Q: What does r2SCAN give for full-Heusler Fe2TiSn?
A: The ΔHf is -0.12 eV per atom.

Q: What does r2SCAN give for NaCaI3 in Fddd?
A: The ΔHf is -1.71 eV per atom.

Q: What does r2SCAN give for TiV2B4 in Immm?
A: The ΔHf is -0.98 eV per atom.

Q: What does r2SCAN give for BaAu2GeS4 in I222?
A: The ΔHf is -0.87 eV per atom.

Task: estimate the PBE0 result for Cs2Rb3KTa2O8 in R3.
Answer: ΔHf -2.27 eV per atom

Q: What does r2SCAN+rVV10 give for Pd3P4S2 in P21/c?
A: The ΔHf is -0.49 eV per atom.

Task: estimate the r2SCAN+U result for NiPtO3 in P21/c.
Answer: ΔHf -0.89 eV per atom

Q: What does r2SCAN+U give for Cu2WO4 in I41/amd?
A: The ΔHf is -1.39 eV per atom.